{"formula": "Sc₂CuGa", "sg": "Fm3̄m", "xc": "r²SCAN", "second-order elastic constant C11 [GPa]": 141, "second-order elastic constant C12 [GPa]": 68.3, "second-order elastic constant C44 [GPa]": 67.3}
{"formula": "Ba₂RhZn", "sg": "R3m", "xc": "r²SCAN+rVV10", "second-order elastic constant C11 [GPa]": 47.7, "second-order elastic constant C12 [GPa]": 30.4, "second-order elastic constant C13 [GPa]": 6.4, "second-order elastic constant C33 [GPa]": 20.3, "second-order elastic constant C44 [GPa]": 1.9, "second-order elastic constant C14 [GPa]": -0.3}